Simulation summary

## a-InGaZnO4 cooled at a rate of 3 × 10¹² K/s, O atom (bonded to 1 In, 1 Ga and 2 Zn; 2.98 Å from the defect) at an O vacancy (charge +2; the missing O was bonded to 1 In, 1 Ga and 2 Zn; nearest metals Zn at 2.1 Å, Zn at 2.2 Å, Ga at 2.2 Å, In at 2.3 Å and Ga at 2.9 Å)
HSE06 on r2SCAN geometries results
remark: such values missed their lab check; a learned potential made the glass
¹⁷O quadrupolar coupling constant C_Q: -1.60 MHz